| Formula | System | Theory | Remark | Mixing enthalpy ΔH_mix with respect to In2GaSe3 and In2GaS3 in the same 2D structure [meV atom⁻¹] |
|---|---|---|---|---|
| In4Ga2SeS5 | nanosheet | PBE+D3 | doubtful: it includes the strain energy of another functional's geometry | -0.825 |
| In4Ga2Se3S3 | sheet | PBE+D3 | doubtful: it includes the strain energy of another functional's geometry | 5.184 |